Computed values

We ran HISS on interstitial O in amorphous InGaZnO4 of low density (4.75 g/cm³) (at a site where it rests at charge 0 as a peroxide ion, with O bonded to Ga at 1.94 Å, Zn at 2.21 Å, and O bonded to Ga at 2.05 Å, In at 2.21 Å) (remark: a learned potential made the glass; not checked against measurements, and a related check on crystals missed; a single hole may be bound too weakly; one site in one model; includes a lasting rearrangement of the glass) and found that its E_CBM - E(-/0) is 1.68 eV, its E_CBM - E(2-/-) is 1.66 eV, its E(-/0) - E_VBM is 1.91 eV and its E(2-/-) - E_VBM is 1.93 eV.